First-principles data

At the MACE-MPA-0 (machine-learned potential) level, tetragonal NbHfC2(110) (P4/mmm, #123) (9.1 Å film) shows a surface energy of 1.8 J/m2. At the PW91 level, orthorhombic AlY2Si2(100) (Immm, #71) (6.1 Å film) (remark: doubtful: it includes the strain energy of another functional's geometry) shows a surface energy of 1.4 J/m2. According to WC, hexagonal CaKCO3F(11-20) (P-6m2, #187) (5.2 Å film) (remark: doubtful: it includes the strain energy of another functional's geometry) has a surface energy of 0.5 J/m2. At the r2SCAN+rVV10 level, rhombohedral Ti2CN(10-10) (R-3m, #166) (3.5 Å film) (remark: doubtful: it includes the strain energy of another functional's geometry) shows a surface energy of 3.2 J/m2. According to LDA (VWN), the (111) surface of VPt3 (Pm-3m) (13.6 Å film) (remark: doubtful: it includes the strain energy of another functional's geometry) has a surface energy of 2.2 J/m2. At the PET-MAD-S 1.6 (machine-learned potential) level, rhombohedral BiSb3(11-20) (R3m, #160) (6.6 Å film) shows a surface energy of 0.5 J/m2. According to SevenNet-0 (machine-learned potential), the (11-20) surface of MgZnO2 (P3m1) (6.5 Å film) has a surface energy of 1.1 J/m2. According to AM05, tetragonal ScLuP2(110) (P4/mmm, #123) (8.2 Å film) (remark: doubtful: it includes the strain energy of another functional's geometry) has a surface energy of 0.9 J/m2. According to DFT (PBEsol), trigonal Zr2HfCN2(10-10) (P-3m1, #164) (8.4 Å film) has a surface energy of 3.0 J/m2. According to DFT (PBE), orthorhombic MoW(100) (Cmmm, #65) (9.4 Å film) (remark: doubtful: it includes the strain energy of another functional's geometry) has a surface energy of 3.6 J/m2. At the PET-OMat-S (machine-learned potential) level, tetragonal Fe2SrAs2(101) (I4/mmm, #139) (11.3 Å film) shows a surface energy of 0.9 J/m2. According to DFT (PBEsol), orthorhombic Zn3Hg2S4Se(010) (Imm2, #44) (7.9 Å film) has a surface energy of 0.4 J/m2. According to DFT (PBEsol), tetragonal Ni4HfAs2(001) (P4_2/mnm, #136) (9.4 Å film) (remark: doubtful: it includes the strain energy of another functional's geometry) has a surface energy of 1.8 J/m2. According to DFT (PBEsol), orthorhombic Al2PAs(100) (Pmn2_1, #31) (3.9 Å film) has a surface energy of 0.7 J/m2. At the DFT (PBEsol) level, rhombohedral CdMgTe2(11-20) (R3m, #160) (4.6 Å film) shows a surface energy of 0.3 J/m2. At the DFT (r2SCAN) level, CuPt-ordered AlInP2(11-20) (4.0 Å film) (remark: doubtful: it includes the strain energy of another functional's geometry) shows a surface energy of 0.7 J/m2.